Computed values

Q: What does LAK give for cubic W3Mo in No. 225 (in the unit cell of TaW3) (remark: doubtful: the k-mesh, or the interpolation on it, may be too coarse)?
A: The density of states at the Fermi energy is 0.451 states/eV per atom and the average vF is 5.424 10⁵ m/s.

Q: What does r2SCAN give for trigonal InBNSb in No. 156 (-0.75% equibiaxial strain in (11-20))?
A: The density of states at the Fermi energy is 0.120 states/eV per atom.

Task: estimate the r2SCAN result for cubic NbC in No. 225 (in the unit cell of ZrC).
Answer: density of states at the Fermi energy 0.436 states/eV per atom and average vF 7.262 10⁵ m/s

Task: estimate the PBE result for rock salt TiN in No. 225 (under 3 GPa).
Answer: density of states at the Fermi energy 0.425 states/eV per atom and average vF 7.090 10⁵ m/s

Task: estimate the PBE+D3(BJ)-ATM result for cubic WK2Cl6 in No. 225 (under 1 GPa).
Answer: density of states at the Fermi energy 1.233 states/eV per atom

Q: What does revPBE give for cubic ZnTi3 in No. 221 (in the unit cell of Ti3Ag)?
A: The density of states at the Fermi energy is 1.207 states/eV per atom and the average vF is 1.638 10⁵ m/s.

Task: estimate the LAK result for tetragonal Al2NiRu in No. 123 (uniaxially strained by +3.6% along [001], zero transverse strain).
Answer: density of states at the Fermi energy 0.358 states/eV per atom and average vF 5.096 10⁵ m/s

Q: What does PBEsol give for orthorhombic NbTaTl2S5O in No. 47 (under 1 GPa) (remark: doubtful)?
A: The density of states at the Fermi energy is 0.218 states/eV per atom.